Within r2SCAN, the (113) surface of CaErIr2 [P4/mmm] is found to have an E$_{surf}$ of 1.51 J/m².
a (111)-oriented Ti$_3$P surface [P4$_2$/n, #86] was studied in r2SCAN, where its E$_{surf}$ equals 2.15 J/m².
a (110)-oriented Lu$_2$Hf$_2$Ti$_2$Ga$_3$N$_3$ surface [Cmc2$_1$, #36] was studied in r2SCAN, where its E$_{surf}$ equals 1.88 J/m².
a (10-10)-oriented Hf$_6$NiAlSb surface [P-6, #174] (no spin) was studied in r2SCAN, where its E$_{surf}$ equals 1.88 J/m².
Within r2SCAN, a (111)-oriented Ta$_3$W$_2$SiB$_2$ surface [I4cm, #108] is found to have an E$_{surf}$ of 3.27 J/m².
Within r2SCAN, the (11-23) surface of NbW9 [R-3m] is found to have an E$_{surf}$ of 3.78 J/m².
a (211)-oriented MgTi$_3$N surface [Pm-3m, #221] was studied in r2SCAN, where its E$_{surf}$ equals 2.26 J/m².
Within r2SCAN, the (210) surface of LaYScAlO6 [P42] is found to have an E$_{surf}$ of 1.59 J/m².
When SiO2 (amorphous) is measured, the mean surface energy is 0.26 J/m² (siloxane (Si-O-Si) surface). The (11-21) surface of SiO2 [P61] was studied in r2SCAN (remark: may be polar), where its E$_{surf}$ equals 1.77 J/m².
a (201)-oriented MgPd$_{11}$P$_2$ surface [P4/mmm, #123] was studied in r2SCAN, where its E$_{surf}$ equals 1.57 J/m².
a (10-12)-oriented TaNbN$_2$ surface [P-6m2, #187] was studied in r2SCAN, where its E$_{surf}$ equals 3.19 J/m².
a (100)-oriented rock salt ZrN surface was studied in r2SCAN, where its E$_{surf}$ equals 1.59 J/m².
a (211)-oriented Ru$_4$Be$_3$Si surface [P4/mmm, #123] was studied in r2SCAN, where its E$_{surf}$ equals 2.65 J/m².
The (21-30) surface of Zr3W2GaC4 [P63/mmc] was studied in r2SCAN, where its E$_{surf}$ equals 2.39 J/m².
Within r2SCAN, a (110)-oriented PbHg$_3$CdZn$_4$Sn$_3$O$_{16}$ surface [P2, #3] is found to have an E$_{surf}$ of 0.75 J/m².
The (20-21) surface of Pt3In2Sn [P6/mmm] was studied in r2SCAN, where its E$_{surf}$ equals 1.01 J/m².